Crystal	System	Method	Remark	Result
α-cristobalite SiO2(101) with 4.9 Q³ silanols/nm²	C atom (in a molecule with no bond to the surface; bonded to 3 H and Si; one of 3 alike) of intact adsorbed SiMe3(OMe), adsorbed at an areal density of 0.61/nm²	r2SCAN ΔSCF on r2SCAN+rVV10 geometries	its lab check passed, but had no case like this	C 1s binding energy (referenced to the vacuum level of the adsorbate-free surface, calibrated to one measured line) 289.78 eV
Mo(110) with one threefold-site O atom per two top-layer Mo atoms (2×1 periodicity)	C atom (in C5H7O2; bonded to 3 H and C; one of 2 alike) of reacted acetylacetone (enol) (split into C5H7O2 (on Mo) and H (on Mo)), adsorbed at an areal density of 0.89/nm²	r2SCAN ΔSCF on r2SCAN+rVV10 geometries	its lab check passed, but had no case like this; other products may be lower	C 1s core-electron binding energy (CEBE) from EF on a scale anchored to one measured line 285.22 eV
0.25 ML O(hcp)/Ru(0001)-(2×2)	C atom (bonded to 3 H and C; one of 2 alike) of intact adsorbed 3-hexyne, adsorbed at an areal density of 0.99/nm²	RPBE ΔSCF on r2SCAN+rVV10 geometries	its lab check passed, but had no case like this	C 1s core-electron binding energy (CEBE) from EF on a scale anchored to one measured line 284.36 eV